Relaxed structures from a DFT study of these cases:
- Si on Ga's site with added H near the interface of Al2SiO5 on GaN(0001)
- Si on Ga's site near the interface of Al2SiO5 on GaN(0001)

They can include metastable forms and reference structures, such as a clean host or a free molecule. Learned potentials proposed many of the starting structures, and made any amorphous part.

A periodic cell (Al30Ga74H5N75O76Si16), relaxed in r2SCAN:
276
Lattice="11.4785 0 0 -0.4415 11.47 0 0.5053 -0.5656 23.5528" pbc="T T T"
N 3.592 0.934 -0.001
N 0.47 1.665 0.044
N 10.274 7.845 0.034
N 7.247 8.609 0.007
N 0.988 10.143 0.007
N 2.695 3.958 0.056
N 8.08 5.547 0.054
N 9.382 10.874 0.062
Ga 8.461 0.726 0.495
Ga 5.389 1.493 0.486
Ga 7.57 3.733 0.547
Ga 4.504 4.5 0.549
Ga 3.632 7.534 0.514
Ga 5.865 9.842 0.526
Ga 2.81 10.569 0.544
Ga 10.687 3.004 0.638
Ga 1.409 5.278 0.595
Ga 9.879 6.001 0.593
Ga 6.716 6.832 0.587
Ga 0.571 8.343 0.618
Ga 2.245 2.192 0.675
Ga 8.937 9.084 0.707
Ga -0.333 11.383 0.705
N 8.478 0.691 2.474
N 5.4 1.444 2.47
N 7.597 3.744 2.517
N 4.509 4.473 2.521
N 1.417 5.266 2.548
N 6.752 6.815 2.547
N 0.538 8.351 2.549
N 5.877 9.894 2.492
N 2.742 10.643 2.509
N 2.292 2.198 2.604
N 10.689 2.977 2.583
N 9.831 6.038 2.557
N 3.615 7.565 2.591
N 8.943 9.102 2.627
N -0.345 11.381 2.623
Ga 5 6.241 3.068
Ga 1.801 7.039 3.135
Ga 4.103 9.422 3.073
Ga 6.728 0.198 3.163
Ga 3.645 0.936 3.188
Ga 0.529 1.701 3.246
Ga 8.913 2.467 3.171
Ga 5.838 3.22 3.165
Ga 2.754 3.993 3.19
Ga 11.134 4.756 3.21
Ga 8.057 5.525 3.182
Ga 10.262 7.818 3.224
Ga 7.16 8.594 3.2
Ga 1.003 10.122 3.221
Ga 9.353 10.899 3.222
N 6.727 0.184 5.132
N 8.928 2.464 5.131
N 5.83 3.241 5.14
N 4.974 6.269 5.07
N 1.821 7.048 5.117
Ga 3.623 7.586 5.122
N 4.088 9.406 5.076
N 3.635 0.931 5.153
N 0.547 1.695 5.196
N 2.76 3.998 5.167
N 11.145 4.757 5.161
N 8.042 5.534 5.158
N 10.272 7.829 5.176
N 7.153 8.581 5.172
N 0.997 10.118 5.175
N 9.37 10.884 5.173
Ga 11.579 -0.091 5.834
Ga 8.492 0.689 5.795
Ga 5.394 1.455 5.779
Ga 2.319 2.207 5.816
Ga 10.691 2.972 5.791
Ga 7.606 3.733 5.77
Ga 4.517 4.526 5.777
Ga 1.43 5.262 5.793
Ga 9.822 6.039 5.781
Ga 6.697 6.797 5.774
Ga 0.554 8.351 5.826
Ga 8.93 9.096 5.801
Ga 5.84 9.873 5.787
Ga 2.753 10.624 5.821
H 3.856 7.461 7.04
N 5.381 1.482 7.736
N 10.707 2.972 7.746
N 7.609 3.729 7.73
N 1.441 5.275 7.747
N 9.818 6.042 7.732
N 5.825 9.867 7.749
N 11.58 -0.108 7.807
N 8.508 0.68 7.75
N 2.333 2.218 7.794
N 4.552 4.66 7.803
N 6.56 6.744 7.801
N 0.601 8.341 7.788
N 8.919 9.067 7.764
N 2.768 10.585 7.797
N 3.78 7.441 8.055
Ga 8.056 5.512 8.33
Ga 6.728 0.209 8.352
Ga 3.649 0.916 8.43
Ga 0.537 1.692 8.409
Ga 8.951 2.462 8.385
Ga 5.846 3.248 8.385
Ga 2.754 4.016 8.424
Ga 11.146 4.749 8.371
Ga 10.285 7.82 8.383
Ga 7.143 8.585 8.39
Ga 9.356 10.856 8.443
Si 5.011 6.219 8.496
Ga 1.853 7.022 8.452
Ga 4.108 9.378 8.511
Ga 1.002 10.131 8.501
N 6.723 0.222 10.277
N 8.96 2.484 10.349
N 5.828 3.258 10.328
N 11.18 4.748 10.325
N 8.09 5.543 10.252
N 4.976 6.228 10.259
N 10.326 7.808 10.326
N 7.151 8.565 10.324
N 3.649 0.9 10.406
N 0.513 1.684 10.378
N 2.755 4.002 10.387
N 1.905 7.039 10.366
N 4.091 9.295 10.439
N 9.32 10.847 10.431
N 0.995 10.16 10.525
Ga 2.295 2.191 10.906
Ga 7.617 3.783 10.869
Ga 9.85 6.034 10.875
Ga 6.755 6.779 10.903
Ga 5.868 9.892 10.937
Ga 8.451 0.71 10.982
Ga 5.414 1.453 10.957
Ga 10.709 2.997 10.997
Ga 1.437 5.281 11.002
Ga 0.594 8.32 10.986
Ga 8.928 9.014 11.03
Ga 11.497 -0.07 11.08
Ga 4.513 4.476 11.069
Ga 3.648 7.519 11.122
Ga 2.821 10.589 11.169
H 8.983 8.615 12.505
O 6.027 10.398 12.632
O 7.571 3.836 12.716
O 9.789 5.678 12.722
O 6.8 6.391 12.679
O 5.455 1.818 12.814
O 2.239 2.1 12.77
O 1.015 8.166 12.795
O 11.091 0.377 12.936
O 8.355 1.096 12.852
O 11.101 3.161 12.909
O 4.178 4.168 12.93
O 1.185 5.452 12.894
O 3.604 7.019 12.88
O 3.326 10.397 12.93
Al 7.112 2.264 13.42
Al 0.619 1.785 13.537
Al 11.135 4.833 13.514
Al 8.182 5.43 13.52
Al 3.869 2.238 13.623
Al 2.161 6.67 13.795
Al 9.509 0.197 13.907
O 8.147 10.102 14.032
Si 6.458 10.097 14.117
Si 0.567 8.821 14.213
Al 6.336 7.052 14.286
Si 2.875 10.792 14.409
Si 4.282 4.771 14.464
O 10.501 8.859 14.473
O 1.327 10.218 14.461
O 8.113 7.042 14.606
O 5.931 8.663 14.616
O 3.463 0.891 14.661
O 8.753 4.485 14.893
O 5.565 5.604 14.87
Al 8.838 8.632 14.852
O 7.1 2.415 15.087
O 4.082 3.258 15.149
O 2.956 5.526 15.11
O 1.178 7.549 15.114
O 6.48 -0.27 15.185
O 0.793 1.744 15.21
O 11.193 5.256 15.287
O 9.731 0.766 15.489
O 3.551 10.279 15.872
Si 9.759 4.766 16.047
Al 0.101 6.76 16.448
O 8.626 9.225 16.429
Al 1.055 0.829 16.588
Si 6.661 2.45 16.58
Al 5.608 -0.357 16.669
O 5.292 1.537 16.849
Al 3.611 2.417 16.768
O 10.108 3.38 16.871
O 0.754 10.585 16.889
Al 9.486 1.389 17.031
O 1.779 3.524 16.981
Al 2.784 5.062 16.976
O 9.688 6.127 16.965
O 6.609 3.906 17.221
O 2.68 0.989 17.319
O 1.461 6.188 17.436
O 11.155 8.155 17.412
Al 2.651 10.652 17.417
O 7.758 1.605 17.52
Al 0.242 3.25 17.715
O 3.89 6.628 17.686
O 6.705 6.798 17.728
O 4.01 3.904 17.758
Si 8.139 9.707 17.836
O 6.524 10.132 17.76
O 11.309 1.399 17.895
Si 0.382 9.431 17.985
O 9.355 -0.272 18.237
Al 8.425 6.743 18.232
O 2.019 9.071 18.211
O 4.207 10.828 18.235
Al 2.413 7.341 18.45
Si 5.316 6.913 18.52
Al 5.566 4.095 18.595
O 8.431 8.452 18.834
O 11.318 4.111 19.176
Al 5.44 10.075 19.223
O 11.222 10.197 19.217
Al 10.737 0.157 19.258
O 8.81 5.302 19.262
O 4.954 8.315 19.28
Al 7.54 1.729 19.377
O 9.17 2.536 19.401
O 5.379 5.598 19.547
O 6.205 2.825 19.63
Si 9.747 4.082 19.649
O 7.081 0.085 19.954
O 2.074 6.969 20.051
O 10.674 0.903 20.907
O 5.357 10.023 21.082
O 1.74 -0.369 21.267
O 7.675 1.98 21.322
O 1.414 2.561 21.273
O 10.1 3.806 21.277
O 2.33 4.72 21.284
O 9.39 7.296 21.259
O 6.357 7.495 21.328
O 2.935 9.058 21.345
O 8.048 9.862 21.318
O 4.611 2.603 21.395
O 0.281 6.017 21.448
O 0.237 8.639 21.423
Si 6.242 2.931 21.499
Al 0.453 4.224 21.528
O 6.691 4.478 21.494
Al 5.669 5.876 21.492
Si 2.419 6.346 21.486
O 4.052 6.678 21.506
Al 4.609 8.436 21.508
Si 6.762 10.808 21.466
Al 9.437 2.135 21.552
Al 0.831 0.99 21.744
Al 7.938 8.142 21.658
Al 3.048 3.194 21.763
Si 10.871 7.31 21.829
Si 1.517 9.595 21.786
H 4.056 0.39 22.531
H 8.555 4.982 22.586
H 9.89 10.234 22.595
N 7.185 -0.337 23.234
N 9.465 1.932 23.433
N 6.319 2.686 23.397
N 2.309 6.519 23.359
N 11.687 4.162 23.479
N 5.476 5.716 23.535
N 4.631 8.736 23.489

A periodic cell (Al30Ga74H5N75O76Si16, charge +1, net moment 1 μB), relaxed in r2SCAN:
276
Lattice="11.4785 0 0 -0.4415 11.47 0 0.5053 -0.5656 23.5528" pbc="T T T"
N 3.591 0.926 0.025
N 0.477 1.667 0.05
N 4.983 6.287 0.008
N 10.298 7.848 0.042
N 1.002 10.136 0.028
N 2.698 3.963 0.069
N 8.077 5.556 0.098
N 7.244 8.607 0.059
N 9.396 10.882 0.054
Ga 8.466 0.725 0.485
Ga 5.387 1.494 0.49
Ga 7.573 3.715 0.519
Ga 3.63 7.547 0.502
Ga 5.843 9.853 0.53
Ga 10.694 3.005 0.632
Ga 4.506 4.503 0.555
Ga 1.424 5.293 0.618
Ga 9.904 6.005 0.57
Ga 6.704 6.835 0.633
Ga 0.596 8.334 0.646
Ga 2.823 10.557 0.58
Ga 2.249 2.195 0.682
Ga 8.966 9.093 0.685
Ga -0.318 11.384 0.706
N 8.479 0.679 2.473
N 5.397 1.453 2.478
N 7.601 3.708 2.489
N 4.506 4.477 2.531
N 9.87 6.041 2.532
N 3.599 7.581 2.509
N 5.832 9.909 2.502
N 2.299 2.194 2.613
N 10.697 2.981 2.584
N 1.446 5.295 2.581
N 0.571 8.335 2.585
N 8.985 9.115 2.604
N 2.764 10.619 2.551
N -0.331 11.383 2.627
N 6.74 6.813 2.686
Ga 8.133 5.452 3.08
Ga 4.87 6.27 3.073
Ga 7.189 8.7 3.108
Ga 6.718 0.207 3.164
Ga 3.648 0.924 3.193
Ga 0.537 1.702 3.246
Ga 8.925 2.45 3.165
Ga 5.835 3.227 3.159
Ga 2.753 3.988 3.2
Ga 11.167 4.76 3.206
Ga 1.882 7.065 3.235
Ga 10.289 7.818 3.217
Ga 4.079 9.345 3.172
Ga 1.012 10.118 3.232
Ga 9.372 10.909 3.22
Ga 6.759 6.801 5.022
N 6.721 0.186 5.133
N 8.928 2.459 5.127
N 5.832 3.245 5.135
N 8.102 5.482 5.075
N 4.938 6.287 5.082
N 7.178 8.64 5.103
N 3.636 0.926 5.159
N 0.547 1.698 5.197
N 2.767 3.995 5.178
N 11.155 4.76 5.158
N 1.893 7.062 5.199
N 10.277 7.827 5.17
N 4.079 9.336 5.157
N 0.996 10.12 5.184
N 9.374 10.887 5.171
Ga 11.582 -0.088 5.832
Ga 8.489 0.686 5.792
Ga 5.39 1.459 5.779
Ga 2.319 2.206 5.816
Ga 10.692 2.975 5.786
Ga 7.603 3.724 5.759
Ga 4.527 4.529 5.778
Ga 1.436 5.268 5.799
Ga 9.836 6.04 5.771
Ga 3.667 7.559 5.801
Ga 0.566 8.345 5.827
Ga 8.942 9.099 5.795
Ga 5.83 9.874 5.785
Ga 2.758 10.616 5.823
H 6.382 6.819 6.987
N 8.491 0.685 7.746
N 5.365 1.497 7.734
N 10.689 2.977 7.739
N 7.587 3.74 7.716
N 9.792 6.045 7.717
N 5.818 9.873 7.745
N 11.566 -0.101 7.802
N 2.317 2.213 7.792
N 4.521 4.668 7.802
N 1.417 5.273 7.75
N 3.738 7.45 7.818
N 0.578 8.348 7.786
N 8.904 9.073 7.755
N 2.756 10.588 7.795
N 6.513 6.763 7.994
Ga 6.707 0.22 8.349
Ga 8.053 5.498 8.345
Ga 3.637 0.913 8.428
Ga 0.518 1.697 8.404
Ga 8.933 2.468 8.381
Ga 5.82 3.268 8.388
Ga 2.723 4.011 8.419
Ga 11.129 4.755 8.368
Ga 1.867 7.039 8.412
Ga 10.27 7.822 8.377
Ga 7.143 8.648 8.433
Ga 9.345 10.867 8.437
Si 4.855 6.261 8.495
Ga 4.08 9.323 8.456
Ga 0.987 10.135 8.491
N 6.699 0.232 10.269
N 8.934 2.492 10.341
N 5.8 3.276 10.325
N 11.149 4.756 10.317
N 8.058 5.551 10.254
N 4.902 6.251 10.253
N 1.88 7.049 10.335
N 10.296 7.812 10.312
N 3.629 0.907 10.399
N 0.49 1.692 10.367
N 2.725 4.005 10.378
N 7.13 8.581 10.35
N 4.066 9.292 10.399
N 9.299 10.852 10.419
N 0.971 10.167 10.505
Ga 2.272 2.195 10.902
Ga 7.591 3.789 10.877
Ga 9.822 6.042 10.878
Ga 6.707 6.784 10.895
Ga 5.828 9.904 10.936
Ga 8.429 0.714 10.976
Ga 5.392 1.465 10.954
Ga 10.686 3.003 10.995
Ga 1.409 5.295 10.986
Ga 0.567 8.324 10.966
Ga 8.912 9.022 11.04
Ga 11.477 -0.064 11.069
Ga 4.475 4.489 11.069
Ga 3.602 7.538 11.124
Ga 2.8 10.589 11.145
H 9.02 8.625 12.509
O 5.999 10.419 12.625
O 7.554 3.833 12.718
O 9.767 5.678 12.716
O 6.768 6.383 12.665
O 8.343 1.094 12.841
O 5.442 1.823 12.807
O 2.22 2.099 12.761
O 0.972 8.17 12.769
O 11.078 0.375 12.919
O 11.083 3.16 12.897
O 4.154 4.17 12.924
O 1.163 5.451 12.878
O 3.573 7.028 12.874
O 3.299 10.377 12.902
Al 7.099 2.259 13.423
Al 0.602 1.784 13.532
Al 11.113 4.833 13.511
Al 8.161 5.429 13.522
Al 3.851 2.229 13.618
Al 2.146 6.65 13.799
Al 9.495 0.187 13.895
O 8.129 10.092 14.012
Si 6.44 10.098 14.106
Si 0.545 8.814 14.197
Al 6.309 7.05 14.274
Si 2.863 10.773 14.39
Si 4.27 4.759 14.463
O 10.483 8.855 14.475
O 1.314 10.205 14.45
O 3.453 0.872 14.634
O 8.086 7.038 14.589
O 5.904 8.663 14.59
Al 8.819 8.625 14.846
O 8.754 4.483 14.886
O 5.553 5.596 14.861
O 7.103 2.411 15.089
O 4.073 3.245 15.142
O 2.944 5.516 15.108
O 1.161 7.541 15.094
O 6.478 -0.271 15.181
O 0.784 1.747 15.204
O 11.188 5.253 15.282
O 9.724 0.76 15.472
O 3.545 10.271 15.855
Si 9.755 4.763 16.047
Al 0.092 6.762 16.443
O 8.6 9.216 16.419
Al 1.06 0.837 16.583
Si 6.669 2.449 16.585
Al 5.604 -0.362 16.663
Al 3.62 2.419 16.776
O 5.299 1.536 16.852
O 10.103 3.382 16.878
O 0.753 10.591 16.884
Al 9.49 1.372 17.018
O 1.774 3.522 16.993
Al 2.776 5.061 16.982
O 9.681 6.129 16.959
O 6.614 3.906 17.224
O 2.687 0.989 17.307
O 1.456 6.193 17.431
O 11.148 8.162 17.401
Al 2.649 10.648 17.403
O 7.771 1.613 17.528
Al 11.714 3.252 17.724
O 3.889 6.631 17.694
O 6.702 6.803 17.733
O 4.014 3.909 17.755
Si 8.136 9.706 17.832
O 6.522 10.134 17.76
O 11.305 1.4 17.891
Si 0.381 9.434 17.977
O 9.364 -0.276 18.223
Al 8.423 6.75 18.231
O 2.016 9.069 18.201
O 4.204 10.819 18.225
Al 2.408 7.342 18.45
Si 5.315 6.914 18.527
Al 5.569 4.099 18.596
O 8.436 8.457 18.835
O 11.318 4.11 19.191
Al 5.439 10.077 19.221
O 11.232 10.196 19.218
Al 10.743 0.152 19.252
O 8.815 5.318 19.272
O 4.96 8.313 19.301
Al 7.54 1.73 19.381
O 9.164 2.547 19.445
O 6.204 2.827 19.637
O 5.386 5.599 19.555
Si 9.748 4.098 19.668
O 7.102 0.08 19.954
O 2.083 6.965 20.053
O 10.68 0.9 20.902
O 5.357 10.034 21.082
O 1.752 -0.37 21.29
O 7.665 1.969 21.339
O 1.416 2.562 21.282
O 10.103 3.822 21.297
O 2.335 4.72 21.288
O 9.393 7.299 21.296
O 6.365 7.495 21.349
O 2.937 9.048 21.346
O 8.047 9.856 21.349
O 4.61 2.6 21.405
O 0.242 8.648 21.434
Al 9.437 2.14 21.526
Si 6.239 2.928 21.5
Al 0.463 4.226 21.526
O 6.695 4.474 21.509
Al 5.68 5.875 21.494
O 0.287 6.02 21.451
Si 2.427 6.345 21.489
O 4.062 6.672 21.518
Al 4.613 8.438 21.497
Si 6.764 10.81 21.47
Al 0.833 0.989 21.745
Al 7.939 8.139 21.689
Al 3.048 3.195 21.773
Si 10.886 7.316 21.836
Si 1.528 9.593 21.8
H 4.048 0.363 22.557
H 8.521 5.016 22.629
H 9.91 10.251 22.587
N 7.185 -0.336 23.246
N 9.474 1.931 23.42
N 6.315 2.686 23.406
N 2.315 6.518 23.36
N 11.706 4.164 23.487
N 4.632 8.743 23.474

A periodic cell (Al30Ga74H5N75O76Si16, charge +1, net moment 1 μB), relaxed in r2SCAN:
276
Lattice="11.4785 0 0 -0.4415 11.47 0 0.5053 -0.5656 23.5528" pbc="T T T"
N 3.588 0.925 0.037
N 7.239 8.608 0.046
N 0.997 10.136 0.044
N 0.47 1.664 0.065
N 2.696 3.964 0.09
N 8.077 5.553 0.081
N 10.284 7.847 0.069
N 9.384 10.872 0.081
Ga 8.461 0.726 0.494
Ga 5.386 1.496 0.496
Ga 7.572 3.734 0.548
Ga 3.637 7.536 0.528
Ga 10.688 3.005 0.647
Ga 4.508 4.515 0.577
Ga 1.42 5.296 0.631
Ga 9.878 6.006 0.61
Ga 6.698 6.828 0.618
Ga 5.85 9.834 0.561
Ga 2.82 10.555 0.589
Ga 2.245 2.194 0.692
Ga 0.588 8.332 0.657
Ga 8.938 9.082 0.723
Ga -0.328 11.38 0.718
N 8.474 0.688 2.482
N 5.397 1.449 2.485
N 7.598 3.741 2.524
N 3.615 7.563 2.534
N 5.848 9.88 2.538
N 2.295 2.194 2.623
N 10.692 2.979 2.597
N 4.51 4.497 2.554
N 1.43 5.293 2.592
N 9.827 6.039 2.575
N 6.727 6.811 2.582
N 0.564 8.332 2.595
N 8.948 9.099 2.645
N 2.76 10.617 2.56
N -0.343 11.378 2.64
Ga 4.947 6.288 3.144
Ga 6.717 0.191 3.163
Ga 3.647 0.924 3.194
Ga 0.53 1.7 3.249
Ga 8.912 2.467 3.169
Ga 5.832 3.232 3.162
Ga 2.755 3.997 3.197
Ga 11.143 4.766 3.211
Ga 8.047 5.526 3.177
Ga 1.886 7.062 3.23
Ga 10.276 7.816 3.228
Ga 7.158 8.592 3.202
Ga 4.08 9.338 3.172
Ga 1.006 10.116 3.234
Ga 9.352 10.898 3.222
N 6.721 0.192 5.131
N 8.925 2.464 5.131
N 5.828 3.243 5.14
N 4.948 6.291 5.109
N 3.634 0.927 5.161
N 0.544 1.696 5.202
N 2.756 3.993 5.175
N 11.143 4.759 5.163
N 8.044 5.528 5.151
N 1.875 7.061 5.19
N 10.273 7.829 5.182
N 7.156 8.585 5.171
N 4.072 9.341 5.154
N 0.992 10.121 5.188
N 9.366 10.888 5.175
Ga 6.696 6.792 5.743
Ga 11.576 -0.091 5.828
Ga 8.486 0.691 5.789
Ga 5.391 1.461 5.775
Ga 2.317 2.207 5.811
Ga 10.689 2.976 5.783
Ga 7.602 3.733 5.76
Ga 4.518 4.533 5.766
Ga 1.428 5.268 5.789
Ga 9.819 6.039 5.771
Ga 3.653 7.553 5.771
Ga 0.559 8.344 5.822
Ga 8.928 9.097 5.791
Ga 5.832 9.877 5.771
Ga 2.757 10.615 5.816
N 8.501 0.687 7.741
N 5.372 1.499 7.729
N 10.697 2.975 7.736
N 7.601 3.728 7.718
N 1.425 5.268 7.74
N 9.809 6.042 7.719
N 6.576 6.737 7.744
N 5.829 9.899 7.722
N 11.572 -0.101 7.799
N 2.328 2.219 7.788
N 4.54 4.674 7.78
N 3.721 7.447 7.763
N 0.587 8.349 7.781
N 8.915 9.074 7.753
N 2.761 10.592 7.79
Ga 6.716 0.223 8.338
Ga 8.041 5.516 8.307
Ga 3.646 0.916 8.418
Ga 0.529 1.7 8.393
Ga 8.941 2.468 8.375
Ga 5.828 3.277 8.37
Ga 2.751 4.026 8.401
Ga 11.138 4.755 8.357
Si 4.951 6.311 8.39
Ga 1.883 7.034 8.389
Ga 10.279 7.82 8.365
Ga 7.13 8.591 8.363
Ga 4.094 9.318 8.428
Ga 9.346 10.862 8.425
Ga 0.994 10.134 8.48
H 5.383 8.041 9.243
N 8.073 5.546 10.226
N 4.938 6.237 10.196
N 6.71 0.232 10.259
N 8.947 2.49 10.334
N 5.812 3.269 10.309
N 11.163 4.754 10.306
N 1.895 7.048 10.313
N 10.314 7.812 10.301
N 7.155 8.577 10.318
N 3.637 0.912 10.388
N 0.502 1.694 10.356
N 2.738 4.009 10.361
N 4.06 9.306 10.395
N 9.309 10.857 10.406
N 0.977 10.17 10.494
Ga 5.403 1.464 10.943
Ga 2.283 2.203 10.889
Ga 7.601 3.79 10.857
Ga 9.832 6.04 10.856
Ga 6.729 6.776 10.869
Ga 5.845 9.901 10.915
Ga 8.438 0.714 10.967
Ga 10.696 3.005 10.984
Ga 4.492 4.489 11.04
Ga 1.422 5.296 10.97
Ga 0.585 8.322 10.951
Ga 8.931 9.024 11.016
Ga 11.485 -0.06 11.055
Ga 3.623 7.524 11.087
Ga 2.8 10.599 11.141
H 9.016 8.635 12.488
O 6.782 6.384 12.642
O 6.015 10.404 12.606
O 2.23 2.096 12.746
O 7.563 3.83 12.7
O 9.775 5.675 12.694
O 8.351 1.09 12.831
O 5.454 1.817 12.795
O 3.587 7.012 12.837
O 0.993 8.174 12.753
O 11.087 0.375 12.903
O 11.095 3.16 12.884
O 4.167 4.165 12.9
O 1.171 5.453 12.859
O 3.307 10.393 12.893
Al 7.11 2.259 13.415
Al 0.612 1.782 13.522
Al 11.121 4.835 13.497
Al 8.171 5.428 13.504
Al 3.863 2.227 13.605
Al 2.161 6.65 13.777
Al 9.503 0.182 13.888
O 8.137 10.087 14.002
Si 6.448 10.091 14.092
Si 0.556 8.811 14.182
Al 6.321 7.048 14.253
Si 4.282 4.757 14.441
O 1.322 10.204 14.439
Si 2.869 10.778 14.386
O 10.491 8.849 14.45
O 3.457 0.877 14.629
O 8.097 7.039 14.572
O 5.907 8.657 14.575
O 5.568 5.591 14.835
Al 8.831 8.624 14.841
O 8.766 4.483 14.866
O 7.114 2.41 15.083
O 4.084 3.246 15.124
O 2.958 5.518 15.086
O 1.172 7.537 15.075
O 6.482 -0.278 15.166
O 0.79 1.736 15.193
O 11.194 5.255 15.267
O 9.728 0.754 15.464
O 3.551 10.272 15.847
Si 9.761 4.761 16.034
Al 0.102 6.761 16.431
O 8.61 9.221 16.41
Al 1.068 0.837 16.58
Si 6.679 2.447 16.58
Al 5.617 -0.365 16.657
O 5.308 1.533 16.837
Al 3.631 2.416 16.76
O 10.108 3.376 16.857
O 9.685 6.124 16.95
O 0.764 10.59 16.877
Al 9.495 1.364 17.014
O 1.779 3.524 16.974
Al 2.786 5.061 16.97
O 6.621 3.902 17.222
O 2.696 0.99 17.299
O 1.465 6.193 17.419
O 11.157 8.165 17.382
Al 2.658 10.646 17.398
O 7.777 1.609 17.526
Al 0.239 3.253 17.708
O 4.021 3.905 17.74
O 3.892 6.624 17.689
O 6.708 6.794 17.73
Si 8.145 9.703 17.827
O 6.532 10.136 17.757
O 11.31 1.399 17.884
Si 0.39 9.432 17.97
O 9.373 -0.279 18.221
Al 8.429 6.742 18.23
O 2.024 9.065 18.195
O 4.213 10.818 18.217
Si 5.32 6.91 18.524
Al 2.414 7.337 18.451
Al 5.573 4.095 18.595
O 8.446 8.452 18.824
O 11.317 4.112 19.167
Al 5.445 10.073 19.22
O 11.242 10.196 19.212
Al 10.749 0.151 19.256
O 8.822 5.314 19.271
O 4.963 8.313 19.284
Al 7.539 1.729 19.386
O 9.163 2.545 19.449
O 6.199 2.821 19.637
O 5.384 5.595 19.551
Si 9.757 4.094 19.664
O 7.099 0.078 19.962
O 2.069 6.961 20.052
O 10.68 0.9 20.908
O 5.352 10.029 21.086
O 1.747 -0.371 21.304
O 7.663 1.971 21.346
O 1.415 2.566 21.311
O 10.119 3.817 21.294
O 2.33 4.724 21.311
O 9.39 7.296 21.303
O 6.356 7.496 21.348
O 8.045 9.857 21.348
O 4.611 2.605 21.42
O 2.929 9.043 21.365
Al 9.435 2.143 21.537
Si 6.24 2.932 21.511
O 6.696 4.476 21.503
Al 5.67 5.874 21.501
O 0.29 6.025 21.477
Si 2.418 6.352 21.495
O 4.052 6.68 21.509
Al 4.611 8.438 21.521
O 0.232 8.649 21.457
Si 6.759 10.804 21.479
Al 0.462 4.231 21.568
Al 7.934 8.138 21.693
Al 0.83 0.99 21.76
Al 3.05 3.201 21.793
Si 1.521 9.592 21.817
Si 10.875 7.315 21.861
H 4.043 0.362 22.569
H 8.548 4.998 22.612
H 9.895 10.227 22.615
N 7.181 -0.341 23.258
N 9.468 1.935 23.435
N 6.317 2.692 23.423
N 2.316 6.521 23.376
N 11.694 4.17 23.518
N 5.476 5.716 23.536
N 4.632 8.74 23.497
